Calculated properties

S/Cu(110) at a coverage of 1.4 atoms/nm², recoil ejection of S from the surface, S recoil perpendicular to and away from the surface, outermost site, 5 S–Cu surface bonds, cell area 0.72 nm², 0 K / r2SCAN meta-GGA / mean length of its S-Cu bonds to the surface (before the kick) 2.36 Å / Bader charge of the kicked S (before the kick) -0.72 e / mean Bader charge of the Cu bonded to it (before the kick) 0.13 e
Cu substituted for Mo at the coincidence interface of tetragonal MoSi2(110) and the O-terminated α-quartz SiO2(0001) surface, area per solute 1.59 nm², supercell with 9:7 surface cells, rotation angle 19°, in-plane strains in SiO2 of 4.4% and 4% / RPBE (remark: the same calculation in r2SCAN missed its lab check; an idealized interface, with no sites tried inside the SiO2; the partner has distorted; the conductor would break within itself first; the fracture surfaces are metastable; the bare oxygen-rich face may have a lower form) / Rice-Wang change in the work of separation per solute atom (negative if embrittling) (solute on the MoSi2 fracture surface) -0.61 eV
4H-silicon carbide (P6_3mc), vacancy-nitrogen pair (v_{C}–N_{C}), hexagonal and quasi-cubic C sites, net spin 0 μB at charge +1 and 1 μB at charge 0, metastable configuration at charge 0 / HISS / mass-weighted displacement ΔQ between the charge states (+1/0) 2.59 amu^½ Å / largest displacement of an atom between the charge states (+1/0) 0.32 Å
amorphous Ga-Zn mixed oxide with a molar Ga-to-Zn ratio of 1:5, Zn atom (bonded to 4 O at 1.92 to 2.06 Å), undefected host, quenched structure no. 5 / r2SCAN with semicore states (remark: such values missed their lab check; a learned potential made the glass; the sign means little, as η is near 1) / quadrupole coupling C_Q of ⁶⁷Zn 27.3 MHz